Simulation summary

[DFT-r2SCAN] an extra Ti atom in amorphous Si3N4, charge 0, mean over cells' lowest sites (remark: a learned potential made the glass; the guest binds to a flaw of the glass in some cells): Bader charge of Ti = 1.66 e, net spin moment = 0.5 μB
[DFT-HSE06] O monovacancy near the interface of Al₂O₃-capped, In-terminated InP(001), 0.7 Å into the amorphous Al2O3 from interface 2, the lower cation-terminated (001) face of InP against Al2O3, at a site bonded to 2 Al + 1 In (remark: one site in one model; a metastable level; this method missed its lab check; includes rebonding): vertical level above valence band of InP (charge +1 to 0) = 0.79 eV, relaxation energy after the vertical transition (charge +1 to 0) = 0.76 eV, mass-weighted displacement ΔQ between the charge states (+1/0) = 4.4 amu^½ Å